Calculated properties

crystal & space group & method & formation energy from the elements [eV per atom] \\
\hline
La2MnInSe5 & Cmc21, no. 36 & r2SCAN+rVV10 & -1.6 \\
Nb2VZn & P4/mmm, no. 123 & r2SCAN & 0.0 \\
Li5Cu3Ni2O10 & P-1, no. 2 & r2SCAN+U & -1.4 \\
BaBiF7 & P21/c, no. 14 & r2SCAN & -2.8 \\